First-principles data

According to the study of a defect in HSE06 (with r2SCAN's lattice and size correction), hydrogen at an interstitial site in CuO3Ta (R-3c, no. 167) has a formation energy of interstitial H⁺ at the valence-band top, from H2 gas, by HSE06 of -0.25 eV.

At the the study of a defect in HSE06 (with r2SCAN's lattice and size correction) level, hydrogen at an interstitial site in Cu2SiTe3 (Cc, no. 9) shows a formation energy of interstitial H⁺ at the valence-band top, from H2 gas, by HSE06 of 1.60 eV.

According to the study of a defect in HSE06 (with r2SCAN+rVV10's lattice and size correction), hydrogen at an interstitial site in CdO6PdSn2 (Cmmm, no. 65) has a formation energy of interstitial H⁺ at the valence-band top, from H2 gas, by HSE06 of 0.80 eV.

At the the study of a defect in HSE06 (with r2SCAN+rVV10's lattice and size correction) level, interstitial H in Al2Ge5O13 (P-1) shows a formation energy of interstitial H⁺ at the valence-band top, from H2 gas, by HSE06 of -2.37 eV.